monoclinic HfO<sub>2</sub>, substitutional C on the O site (C<sub>O</sub>), on the 4e site with 3 Hf + 1 O neighbours at a mean 2.19 Å | r2SCAN (remark: the spin is unsure) | number of singly occupied orbitals in the +6 charge state 0.0
AlAs<sub>8</sub>Ga<sub>7</sub> [F-43m], substitutional Pb on the Al site (Pb<sub>Al</sub>), an ordered alloy | r2SCAN | number of singly occupied orbitals in the +1 charge state 0.0 | number of singly occupied orbitals in the 0 charge state 1 | Pb local moment for q = 0 (PAW sphere) 0.09 Bohr magnetons
cristobalite-like GeSe<sub>2</sub> [I-42d], substitutional Pd on the Ge site (Pd<sub>Ge</sub>) | r²SCAN+rVV10 (remark: the spin is unsure) | number of singly occupied orbitals in the -1 charge state 1 | number of singly occupied orbitals in the -2 charge state 0.0 | number of singly occupied orbitals in the -3 charge state 1 | Pd local moment for q = -1 (PAW sphere) 0.32 Bohr magnetons | Pd local moment for q = -3 (PAW sphere) 0.34 Bohr magnetons
Al<sub>7</sub>BN<sub>8</sub> [Cm], substitutional Pt on the B site (Pt<sub>B</sub>), an ordered alloy | r2SCAN (remark: the spin is unsure) | number of singly occupied orbitals in the +3 charge state 0.0 | number of singly occupied orbitals in the +2 charge state 1 | number of singly occupied orbitals in the +1 charge state 2 | number of singly occupied orbitals in the -2 charge state 1 | number of singly occupied orbitals in the -3 charge state 0.0 | Pt local moment for q = +2 (PAW sphere) 0.41 Bohr magnetons
Al<sub>8</sub>As<sub>7</sub>Sb [F-43m], substitutional Sn on the Al site (Sn<sub>Al</sub>), an ordered alloy, on the 16e site with 4 As neighbours at a mean 2.48 Å | r2SCAN | number of singly occupied orbitals in the +1 charge state 0.0 | number of singly occupied orbitals in the 0 charge state 1
MgZnO2 [Pmc21], W on Mg's site, an ordered alloy | r2SCAN (remark: the spin is unsure) | number of singly occupied orbitals in the +4 charge state 0.0 | number of singly occupied orbitals in the +3 charge state 1 | number of singly occupied orbitals in the +2 charge state 2 | number of singly occupied orbitals in the +1 charge state 3 | W local moment for q = +3 (PAW sphere) 0.80 Bohr magnetons | W local moment for q = +2 (PAW sphere) 1.67 Bohr magnetons
B1 PbSe, interstitial Mo atom (Mo<sub>i</sub>) | r²SCAN+rVV10 (remark: the spin is unsure; a lower state may be missing) | number of singly occupied orbitals in the +4 charge state 2 | number of singly occupied orbitals in the +3 charge state 3 | number of singly occupied orbitals in the +2 charge state 4 | Mo local moment for q = +4 (PAW sphere) 1.58 Bohr magnetons | Mo local moment for q = +3 (PAW sphere) 2.19 Bohr magnetons | Mo local moment for q = +2 (PAW sphere) 2.67 Bohr magnetons
Al4Sb3As [P-43m], B on As's site, an ordered alloy | r²SCAN+rVV10 (remark: the spin is unsure) | number of singly occupied orbitals in the 0 charge state 2 | number of singly occupied orbitals in the -1 charge state 1 | number of singly occupied orbitals in the -2 charge state 0.0 | B local moment for q = 0 (PAW sphere) 0.10 Bohr magnetons | B local moment for q = -1 (PAW sphere) 0.04 Bohr magnetons
O<sub>6</sub>Pb<sub>2</sub>TiZr [R3m], substitutional Ni on the Zr site (Ni<sub>Zr</sub>) | r2SCAN | number of singly occupied orbitals in the 0 charge state 0.0 | number of singly occupied orbitals in the -2 charge state 2 | number of singly occupied orbitals in the -4 charge state 0.0
cubic Sc2O3 [Ia-3], interstitial Pt | r2SCAN (remark: the spin is unsure; a lower state may be missing; the guest may have taken a host atom's site) | number of singly occupied orbitals in the -2 charge state 0.0
3R-MoS<sub>2</sub>, substitutional Ca on the Mo site (Ca<sub>Mo</sub>) | r²SCAN+rVV10 (remark: the spin is unsure) | number of singly occupied orbitals in the 0 charge state 2 | number of singly occupied orbitals in the -1 charge state 1 | number of singly occupied orbitals in the -2 charge state 0.0 | Ca local moment for q = 0 (PAW sphere) 0.04 Bohr magnetons | Ca local moment for q = -1 (PAW sphere) 0.02 Bohr magnetons
AlInP<sub>2</sub> [P-4m2], interstitial Si atom (Si<sub>i</sub>) | r2SCAN (remark: the spin is unsure; a lower state may be missing) | number of singly occupied orbitals in the +3 charge state 1 | number of singly occupied orbitals in the +2 charge state 0.0 | number of singly occupied orbitals in the 0 charge state 0.0 | number of singly occupied orbitals in the -1 charge state 1 | number of singly occupied orbitals in the -2 charge state 0.0 | Si local moment for q = +3 (PAW sphere) 0.14 Bohr magnetons
Al<sub>3</sub>As<sub>4</sub>In [P-43m], substitutional Cu on the In site (Cu<sub>In</sub>), an ordered alloy | r2SCAN (remark: the spin is unsure) | number of singly occupied orbitals in the -1 charge state 1 | number of singly occupied orbitals in the -2 charge state 0.0
ZnTe [F-43m], interstitial Fe | r²SCAN+rVV10 (remark: a lower state may be missing; the guest may have taken a host atom's site) | number of singly occupied orbitals in the 0 charge state 2 | number of singly occupied orbitals in the -1 charge state 3 | Fe local moment for q = 0 (PAW sphere) 2.35 Bohr magnetons | Fe local moment for q = -1 (PAW sphere) 2.60 Bohr magnetons
rutile MgF2 [P42/mnm], interstitial Pt | r2SCAN (remark: the spin is unsure; a lower state may be missing) | number of singly occupied orbitals in the +4 charge state 0.0 | number of singly occupied orbitals in the +3 charge state 1 | number of singly occupied orbitals in the +2 charge state 0.0 | number of singly occupied orbitals in the +1 charge state 1 | number of singly occupied orbitals in the 0 charge state 0.0 | number of singly occupied orbitals in the -2 charge state 0.0
HfO<sub>4</sub>Zr [P-1], substitutional Ca on the Zr site (Ca<sub>Zr</sub>), an ordered alloy | r2SCAN | number of singly occupied orbitals in the 0 charge state 0.0 | number of singly occupied orbitals in the -1 charge state 1 | number of singly occupied orbitals in the -2 charge state 0.0
cubic CeO<sub>2</sub>, substitutional Ni on the Ce site (Ni<sub>Ce</sub>) | r2SCAN | number of singly occupied orbitals in the +5 charge state 3 | number of singly occupied orbitals in the +3 charge state 1 | number of singly occupied orbitals in the +2 charge state 0.0 | number of singly occupied orbitals in the +1 charge state 1 | number of singly occupied orbitals in the -1 charge state 1 | number of singly occupied orbitals in the -2 charge state 0.0
Al<sub>7</sub>N<sub>8</sub>Sc [Cm], substitutional Se on the N site (Se<sub>N</sub>), an ordered alloy, on the 2a site with 4 Al neighbours at a mean 1.94 Å | r2SCAN | number of singly occupied orbitals in the +1 charge state 0.0 | number of singly occupied orbitals in the 0 charge state 1